Simulation summary

compound  space group  system  theory  remark  result
amorphous SiO2 with 4.1 OH per nm²  -  C atom (in C8H18N2W; bonded to N and 3 C; one of 2 alike) of the adsorbed product of the step O-H* + O-W(NtBu)2(NMe2)* → (O)2W(NtBu)2* + HNMe2 (earlier: W(NtBu)2(NMe2)2 binds at O-H and loses NMe2 as HNMe2), coverage 0.69 per nm²  HSE06 ΔSCF on r2SCAN+rVV10 geometries  its lab check passed, but had no case like this; one small patch, and a learned potential made the glass; the surface is metastable, as it has a lower form; the product may have lower forms  core-level C 1s binding energy (from the vacuum level of the adsorbate-free surface, calibrated to one measured line) 291.13 eV
gas-phase ion-pair formation e⁻ + LaCl3(OMe2) → LaCl3⁻ + Me2O⁺ + e⁻  -  -  ωB97M-V//ωB97X-D3(BJ)  not checked against measurements  thermochemical threshold energy at 0 K 9.59 eV
adsorbate-free Ru (0001) facet  -  C atom (in C8H10ORu; bonded to H, 2 C and Ru; one of 5 alike) of reacted RuCpEt(CO)2 (split into C8H10ORu (on Ru) and CO (on Ru)), surface coverage 0.99 nm⁻²  r2SCAN ΔSCF on r2SCAN+rVV10 geometries  not checked against measurements; other products may be lower  initial-state part of the C 1s shift (relative to C bonded to H, 2 C and Ru in gaseous RuCpEt(CO)2, after adding the adsorbate-free surface's work function) 0.92 eV
amorphous In-Ga-O with In:Ga = 3:1  -  12 O atoms (those within 4 Å of the defect) at interstitial H (charge -1; as H on metal; nearest metals In at 1.8 Å, In at 1.9 Å, Ga at 3.1 Å, In at 3.2 Å and In at 3.4 Å)  r²SCAN  not checked against measurements; a learned potential made the glass; usually not the lowest form at this charge; includes a lasting rearrangement of the glass; without the cell's charged background, about 0.2 eV higher per unit of positive charge  mean initial-state O 1s binding-energy shift (relative to the same atoms without the defect) -0.14 eV
3-cation-layer free-standing (0001) slab of hexagonal wurtzite AlN (P63mc)  -  (2×2) surface cell, OH⁻ on the positive face and H⁺ on the negative face, 3 of each added per 33 Å²  LDA on r2SCAN+rVV10 geometries  not checked against measurements; sensitive to the arrangement of H  vacuum level at the polarization's positive face minus that at its negative face 0.83 eV
Ti2AlN  P63/mmc  Ru migration by the vacancy mechanism, on Al's site, paired with a vacancy of Al  RPBE on r2SCAN geometries  the same calculation in r2SCAN missed its lab check; diffusion in real samples may be far faster  activation energy of diffusion with equilibrium vacancies (against bulk Al) 3.73 eV
low-density amorphous structure of InGaZnO4 at 5.24 grams per cubic centimetre  -  H atom (neighbours Zn at 1.53 Å (which has 3 O), In at 2.39 Å (6 O); nearest O at 2.49 and 2.52 Å) at an O vacancy holding one H (charge -1; as H on metal; the missing O was bonded to 2 In and 1 Zn; nearest metals In at 1.6 Å, In at 1.8 Å, Zn at 2.2 Å, Zn at 2.6 Å and In at 3.4 Å)  LAK on r2SCAN geometries  such values missed their lab check, which had only other elements; a learned potential made the glass; metals trap two of the electrons, and in HSE06 such forms are almost never as stable as charge +1  quadrupole coupling C_Q of ²H 0.079 MHz; field-gradient asymmetry η 0.13
Cl-passivated Si(001)-(2×1)  -  reaction SiH3(g) + Cl* → SiH3Cl(g) (abstraction by a radical) at a surface Si atom, 2.36 nm² simulation cell  HSE06-D3(BJ)//r2SCAN+rVV10 with a ωB97M-V cluster correction  not checked against measurements  adsorption energy before reaction (negative if bound) -0.15 eV; reaction energy (from the separated reactants to the separated products) -0.54 eV; reaction energy (from the separated reactants to the adsorbed products, before desorption) -0.84 eV; desorption energy of the gaseous product 0.31 eV